First-principles data

## rhombohedral Na₃YCl₆ (sodium yttrium chloride) (R3̄, No. 148)
LDA results
remark: doubtful: it includes the strain energy of another functional's geometry
relative energy E_rel (reference: P21/c structure): 8.52 meV atom⁻¹

## orthorhombic Hg₂Zn₃SeTe₄ (Imm2, No. 44), +3% biaxial strain in the (001) plane
LDA results
remark: doubtful
strain energy E_s: 8.061 meV atom⁻¹

## tetragonal K₂CuNiF₆ (P4mm, No. 99)
r2SCAN results
theoretical E_CBM − E_VBM over the mesh k-points only (may exceed the true E_g, taken as 0 if below 0.1 eV): 0.00 eV

## monoclinic ordered Ta₀.₂₅Nb₀.₇₅P (C2, No. 5), +2% uniaxial strain along [100]
PET-OMAD-S (machine-learned potential) results
strain energy E_s: 6.327 meV atom⁻¹
applied uniaxial stress (σ > 0 for tension): 6.497 GPa

## monoclinic VWO₄ (Pc, No. 7)
r2SCAN results
theoretical band-gap energy: 0.0 eV

## BePbN2 (P-6m2)
r2SCAN+D3(BJ) results
remark: doubtful
N(E) within ~0.2 eV of E_F: 0.224 states/eV per atom

## orthorhombic TaTi₃Si₄ (Pmmm, No. 47), at 4.5 GPa
RPBE results
N(E) within ~0.2 eV of E_F: 0.569 states/eV per atom

## trigonal W₃MoS₂Se₆ (P3m1, No. 156), -2% uniaxial strain along [1-100]
PET-OMAD-S+D3(BJ) (machine-learned potential) results
mean atomic volume: 18 A^3/atom